gaseous W(SiH3O)(OH)Cl2 by PBE0-D3(BJ)//ωB97X-D3(BJ) (remark: strong spin-orbit coupling is left out) => singlet–triplet energy difference (singlet minus triplet) 27.6 kJ mol⁻¹
gaseous Ni(SiH3)Cp by PW6B95-D3(BJ)//ωB97X-D3(BJ) (remark: the singlet is spin-contaminated, so the true gap may be twice this) => singlet–triplet energy difference (singlet minus triplet) 33.7 kJ mol⁻¹